First-principles data

Formula; Symmetry; System; Functional; Remark; Initial-state Si 2p core-level binding energy shift relative to the pristine crystal for an atom 1.5 Å from the defect center [eV]; Initial-state Si 2p core-level binding energy shift relative to the pristine crystal for an atom 1.6 Å from the defect center [eV]; Initial-state Si 2p core-level shift (CLS, binding-energy scale) from the perfect lattice for one atom in the shell 2.7 Å from the defect center, ranked 3rd of the shell's 3 site classes by decreasing value [eV]; Initial-state ΔEB(Si 2p) w.r.t. perfect crystal (one atom at r = 2.7 Å from defect center, 2nd highest value of 3 site types at this r) [eV]; Initial-state Si 2p BE shift vs. pristine bulk (one atom at 2.7 Å from the defect center, highest-valued of 3 distinct environments there) [eV]; Initial-state Si 2p core-level binding energy shift relative to the pristine crystal for an atom 2.8 Å from the defect center [eV]
4H-carborundum; P63mc; nearest-neighbor Si_{C}–Cl_{C} pair, 4H, q = +3, C site (4 × Si at 1.89 Å); DFT (r2SCAN); "such values missed their lab check; the frozen core may make Si's shifts 10 to 20% too large"; 1.36; -1.51; 0.53; 0.60; 2.00; 2.03